{"formula": "gaseous MoCl5(OH)", "case": "name: pentachloro(hydroxo)molybdenum", "xc": "ωB97M-V without VV10//ωB97X-D3(BJ)", "permanent dipole moment [D]": 1.68}
{"formula": "gaseous Pb(NEt2)4", "xc": "PBE0-D3(BJ)", "permanent dipole moment [D]": 0.30, "highest occupied molecular orbital (HOMO) energy [eV]": -5.54, "calculated HOMO-LUMO energy gap [eV]": 4.19, "zero point energy [kJ/mol]": 1453.5, "standard entropy S° at 298 K [J/(mol K)]": 802, "harmonic wavenumber of the most intense infrared absorption [1/cm]": 2947}
{"formula": "gaseous Mo(allyl)3", "case": "name: tris(allyl)molybdenum", "xc": "ωB97M-V without VV10//ωB97X-D3(BJ)", "permanent dipole moment [D]": 0.61}
{"formula": "gaseous GeMe(NH2)3", "xc": "PBE0-D3(BJ)", "permanent dipole moment [D]": 1.16, "highest occupied molecular orbital (HOMO) energy [eV]": -6.80, "calculated HOMO-LUMO energy gap [eV]": 6.35, "zero point energy [kJ/mol]": 301.5, "standard entropy S° at 298 K [J/(mol K)]": 379, "harmonic wavenumber of the most intense infrared absorption [1/cm]": 528}
{"formula": "gaseous Ir(C2H4)(CO)", "case": "name: carbonyl(ethylene)iridium", "xc": "ωB97M-V without VV10//ωB97X-D3(BJ)", "permanent dipole moment [D]": 2.42}
{"formula": "an isolated pair of neutral Sb and Pb atoms", "case": "lowest electronic state found, positive if the Pb end is positive", "xc": "scalar-relativistic r²SCAN", "dipole moment μ at an interatomic distance of 1.5 Å [D]": 0.12, "dipole moment μ at an interatomic distance of 1.6 Å [D]": 0.24, "dipole moment μ at an interatomic distance of 1.8 Å [D]": 0.49, "dipole moment μ at an interatomic distance of 2 Å [D]": 0.79, "dipole moment μ at an interatomic distance of 2.2 Å [D]": 1.15, "dipole moment μ at an interatomic distance of 2.4 Å [D]": 1.56}
{"formula": "gaseous Pd(OH)2", "case": "name: dihydroxopalladium", "xc": "ωB97M-V without VV10//ωB97X-D3(BJ)", "permanent dipole moment [D]": 0.00}
{"formula": "gaseous TaO2(OH)", "case": "name: hydroxodioxotantalum", "xc": "ωB97M-V without VV10//ωB97X-D3(BJ)", "permanent dipole moment [D]": 5.54}
{"formula": "gaseous Al(SiHCl2)(CH3)2", "xc": "ωB97X-D3(BJ)", "total dipole moment [D]": 3.07}
{"formula": "gaseous SnMe3(OCH2CF3)", "case": "name: trimethyl(2,2,2-trifluoroethoxo)tin", "xc": "ωB97M-V without VV10//ωB97X-D3(BJ)", "permanent dipole moment [D]": 3.08}
{"formula": "gaseous In(OMe)3", "xc": "PBE0-D3(BJ)", "permanent dipole moment [D]": 0.05, "highest occupied molecular orbital (HOMO) energy [eV]": -7.66, "calculated HOMO-LUMO energy gap [eV]": 5.77, "zero point energy [kJ/mol]": 323.7, "standard entropy S° at 298 K [J/(mol K)]": 454, "harmonic wavenumber of the most intense infrared absorption [1/cm]": 1103}
{"formula": "neutral I atom interacting with a neutral Pt atom in vacuum", "case": "μ < 0 if Pt is δ−, lowest-energy electronic solution found", "xc": "scalar-relativistic r²SCAN", "dipole moment μ at an interatomic distance of 0.9 Å [D]": 5.66, "dipole moment μ at an interatomic distance of 1 Å [D]": -1.95, "dipole moment μ at an interatomic distance of 1.1 Å [D]": -1.73, "dipole moment μ at an interatomic distance of 1.2 Å [D]": -0.73, "dipole moment μ at an interatomic distance of 1.3 Å [D]": -0.20, "dipole moment μ at an interatomic distance of 1.4 Å [D]": 0.35}
{"formula": "an isolated pair of neutral O and Xe atoms", "case": "lowest electronic state found, positive if the Xe end is positive", "xc": "scalar-relativistic r²SCAN", "dipole moment μ at an interatomic distance of 0.2 Å [D]": 3.65, "dipole moment μ at an interatomic distance of 0.25 Å [D]": 3.11, "dipole moment μ at an interatomic distance of 0.3 Å [D]": 4.93, "dipole moment μ at an interatomic distance of 0.35 Å [D]": 3.58, "dipole moment μ at an interatomic distance of 0.4 Å [D]": 3.07, "dipole moment μ at an interatomic distance of 0.45 Å [D]": 3.13}
{"formula": "gaseous Mo(N(CH3)2)4", "xc": "PBE0-D3(BJ)", "total dipole moment [D]": 0.00, "highest occupied molecular orbital energy [eV]": -3.98, "calculated HOMO–LUMO energy gap [eV]": 3.64, "zero-point vibration energy [kJ/mol]": 857.1, "standard entropy S° at 298 K [J/(mol K)]": 586}
{"formula": "gaseous SbMe2(NiPr2)", "xc": "PBE0-D3(BJ)", "permanent dipole moment [D]": 0.61, "highest occupied molecular orbital (HOMO) energy [eV]": -5.74, "calculated HOMO-LUMO energy gap [eV]": 5.52, "zero point energy [kJ/mol]": 700.5, "standard entropy S° at 298 K [J/(mol K)]": 518, "harmonic wavenumber of the most intense infrared absorption [1/cm]": 1232}
{"formula": "gaseous SiCl3Br", "case": "name: bromotrichlorosilane", "xc": "ωB97M-V without VV10//ωB97X-D3(BJ)", "permanent dipole moment [D]": 0.12, "mean static electronic polarisability [Å3]": 12.6}
{"formula": "neutral Br atom interacting with a neutral Sn atom in vacuum", "case": "μ < 0 if Sn is δ−, lowest-energy electronic solution found", "xc": "scalar-relativistic r²SCAN", "dipole moment μ at an interatomic distance of 1.3 Å [D]": -2.69, "dipole moment μ at an interatomic distance of 1.4 Å [D]": -2.71, "dipole moment μ at an interatomic distance of 1.5 Å [D]": -2.62, "dipole moment μ at an interatomic distance of 1.6 Å [D]": -2.43, "dipole moment μ at an interatomic distance of 1.8 Å [D]": -1.73, "dipole moment μ at an interatomic distance of 2 Å [D]": -0.76}
{"formula": "gaseous AlH2(NEtMe)", "xc": "PBE0-D3(BJ)", "permanent dipole moment [D]": 1.05, "highest occupied molecular orbital (HOMO) energy [eV]": -6.46, "calculated HOMO-LUMO energy gap [eV]": 5.60, "zero point energy [kJ/mol]": 326.3, "standard entropy S° at 298 K [J/(mol K)]": 354, "harmonic wavenumber of the most intense infrared absorption [1/cm]": 1928}
{"formula": "gaseous OsO", "case": "name: osmium monoxide", "xc": "ωB97M-V without VV10//ωB97X-D3(BJ)", "remark": "a ground state's spin is unsure; spin-contaminated; lacks the spin-orbit correction", "permanent dipole moment [D]": 2.27, "mean static electronic polarisability [Å3]": 7.82}
{"formula": "neutral Te atom interacting with a neutral Cs atom in vacuum", "case": "μ < 0 if Cs is δ−, lowest-energy electronic solution found", "xc": "scalar-relativistic r²SCAN", "dipole moment μ at an interatomic distance of 2.4 Å [D]": 6.27, "dipole moment μ at an interatomic distance of 2.6 Å [D]": 7.45, "dipole moment μ at an interatomic distance of 2.8 Å [D]": 8.52}
{"formula": "gaseous Cu(allyl)2", "case": "name: bis(allyl)copper", "xc": "ωB97M-V without VV10//ωB97X-D3(BJ)", "permanent dipole moment [D]": 0.48}
{"formula": "gaseous Co(C14H24N2)(C5H5) (C14H24N2 has SMILES C(C=NC1CCCCC1)=NC1CCCCC1)", "case": "from the crystal with space group P-1, 2 formula units per primitive cell", "xc": "rev-vdW-DF2", "permanent dipole moment [D]": 0.87, "lowest harmonic wavenumber [1/cm]": 13, "average Co-N bond distance [Å]": 1.855, "average Co-C bond distance [Å]": 2.055}
{"formula": "gaseous NbCl4(SMe)", "xc": "PBE0-D3(BJ)", "permanent dipole moment [D]": 2.23, "highest occupied molecular orbital (HOMO) energy [eV]": -7.94, "calculated HOMO-LUMO energy gap [eV]": 3.93, "zero point energy [kJ/mol]": 117.8, "standard entropy S° at 298 K [J/(mol K)]": 447, "harmonic wavenumber of the most intense infrared absorption [1/cm]": 401}
{"formula": "neutral Sb atom interacting with a neutral W atom in vacuum", "case": "μ < 0 if W is δ−, lowest-energy electronic solution found", "xc": "scalar-relativistic r²SCAN", "dipole moment μ at an interatomic distance of 0.9 Å [D]": 1.20, "dipole moment μ at an interatomic distance of 1 Å [D]": 1.31, "dipole moment μ at an interatomic distance of 1.1 Å [D]": 1.21, "dipole moment μ at an interatomic distance of 1.2 Å [D]": 0.97, "dipole moment μ at an interatomic distance of 1.3 Å [D]": -0.05, "dipole moment μ at an interatomic distance of 1.4 Å [D]": -0.34}
{"formula": "neutral C atom interacting with a neutral Mo atom in vacuum", "case": "μ < 0 if Mo is δ−, lowest-energy electronic solution found", "xc": "scalar-relativistic r²SCAN", "dipole moment μ at an interatomic distance of 0.9 Å [D]": 0.62, "dipole moment μ at an interatomic distance of 1 Å [D]": 2.15, "dipole moment μ at an interatomic distance of 1.1 Å [D]": 2.95, "dipole moment μ at an interatomic distance of 1.2 Å [D]": 3.59, "dipole moment μ at an interatomic distance of 1.3 Å [D]": 4.16, "dipole moment μ at an interatomic distance of 1.4 Å [D]": 4.62}
{"formula": "gaseous SiH2ClN(C(CH3)(NCH(CH3)2))(CH(CH3)2)", "xc": "ωB97X-D3(BJ)", "total dipole moment [D]": 6.45}
{"formula": "gaseous Rh(SiH3)(PF3)2", "xc": "ωB97X-D3(BJ)", "total dipole moment [D]": 1.76}
{"formula": "neutral He atom interacting with a neutral Sr atom in vacuum", "case": "μ < 0 if Sr is δ−, lowest-energy electronic solution found", "xc": "scalar-relativistic r²SCAN", "dipole moment μ at an interatomic distance of 0.3 Å [D]": 0.64, "dipole moment μ at an interatomic distance of 0.35 Å [D]": 0.55, "dipole moment μ at an interatomic distance of 0.4 Å [D]": 0.33, "dipole moment μ at an interatomic distance of 0.45 Å [D]": 0.23, "dipole moment μ at an interatomic distance of 0.5 Å [D]": 0.33, "dipole moment μ at an interatomic distance of 0.6 Å [D]": 1.44}
{"formula": "gaseous Rh(NH2)(OAc)2", "case": "name: bis(acetato)(amido)rhodium", "xc": "ωB97M-V without VV10//ωB97X-D3(BJ)", "permanent dipole moment [D]": 0.38}
{"formula": "gaseous Al(CH2tBu)2(acac) (CH2tBu has SMILES CC(C)(C)[CH2-])", "case": "from the crystal with space group P-1, 2 formula units per primitive cell, hypothetical packing copied from the In analogue", "xc": "rev-vdW-DF2", "permanent dipole moment [D]": 4.59, "average Al-O bond distance [Å]": 1.858, "average Al-C bond distance [Å]": 1.979}
{"formula": "gaseous GeMe3(OCH2CF3)", "xc": "PBE0-D3(BJ)", "permanent dipole moment [D]": 2.85, "highest occupied molecular orbital (HOMO) energy [eV]": -7.76, "calculated HOMO-LUMO energy gap [eV]": 7.40, "zero point energy [kJ/mol]": 414.2, "standard entropy S° at 298 K [J/(mol K)]": 488, "harmonic wavenumber of the most intense infrared absorption [1/cm]": 1181}
{"formula": "gaseous YCp2(NHMe)", "xc": "PBE0-D3(BJ)", "permanent dipole moment [D]": 0.49, "highest occupied molecular orbital (HOMO) energy [eV]": -5.86, "calculated HOMO-LUMO energy gap [eV]": 4.74, "zero point energy [kJ/mol]": 579.0, "standard entropy S° at 298 K [J/(mol K)]": 486, "harmonic wavenumber of the most intense infrared absorption [1/cm]": 790}